First-principles data

Pt2Ag [No. 143] by DFT (r2SCAN) => DOS within ~0.4 eV of EF 0.773 states/eV per atom
orthorhombic SiSe2, Mg replacing Si, sublattice concentration 1/12 by r2SCAN+D3(BJ) (remark: doubtful: the moment doesn't fit the electron count, so bands are partly filled on this k-mesh) => total spin moment ms of the cell 1.792 μ_B, maximum local spin moment 0.156 μ_B
InGa5N5Sb [No. 156], neutral interstitial F atom, simulation box of 36 atoms by hybrid DFT (HSE06) => DOS within ~0.4 eV of EF 0.075 states/eV per atom
ordered Mg0.875Zn0.125O [No. 47], P replacing O (site 1 of 4), sublattice concentration 1/16 by DFT (PBEsol) => calculated largest Eg near the Fermi energy 1.872 eV, calculated HOMO-LUMO energy gap ΔEHL 0.000 eV
YScSn [No. 129] by vdW-DF3-opt2 => DOS within ~0.4 eV of EF 1.110 states/eV per atom
MgPb7Se8 [No. 12] by DFT (r2SCAN) => average distance between Se and its 6 nearest neighbours 3.055 angstrom
NiAg2Zn5 [I4/mmm], (100) surface, 4.0 Å film by DFT (PBEsol) => surface formation energy 1.2 J m⁻²
TaRh2(1 0 0) [No. 65], 3.9 Å thick layer by DFT (r2SCAN) => WF 4.7 eV
MgAu2Sn [Fm-3m], (110) surface, 4.8 Å film by MVS => WF 4.1 eV
Hf3VS8 [No. 10] by r2SCAN+D3(BJ) => unit cell dimension a 6.153 angstrom, b-axis lattice constant 3.556 angstrom, unit-cell parameter c 11.62 angstrom
HfS2, freestanding sheet by DFT (r2SCAN) => EA 5.0 eV
NiTeS2(11-20) [No. 166], 6.8 Å thick layer by DFT (PBEsol) => DOS within ~0.2 eV of EF 0.678 states/eV per atom
FeAlSi [No. 107], neutral Al vacancy, simulation box of 27 atoms by DFT (r2SCAN) => mean radial displacement of the defect's first coordination shell (positive outward) -0.068 angstrom, maximum change in position of a host atom 0.323 angstrom
UCuBi2(1 0 0) [No. 129], 4.5 Å thick layer by mTASK (remark: not the ground state) => WF 3.7 eV
ZrPd2Cu(1 0 0) [No. 59], 6.8 Å thick layer by r2SCAN+SOC => calculated bandgap energy 0.0 eV
Sn7Ge2Si5 [No. 160], As replacing Ge (next to 1 Si and 3 Sn), sublattice concentration 1/6 by hybrid DFT (HSE06) => DOS within ~0.4 eV of EF 0.165 states/eV per atom